Simulation summary

At the r²SCAN+rVV10 level, the band of the antisymmetric deformation of CH3 bonded to O (mixed with the antisymmetric deformation of CH3 bonded to C; 2 modes per cell) at the reacting site after the step O-H* + Hf(MeCp)2Me(OMe) → O-Hf(MeCp)2(OMe)* + CH4 on hydroxyl-terminated α-Al₂O₃(0001) (15.3 μ-OH/nm²) (supercell cross-section 1.4 nm²) (remark: not checked against measurements; the product may have lower forms) shows an infrared intensity (per cell, field normal to the surface) of 0.1 km/mol.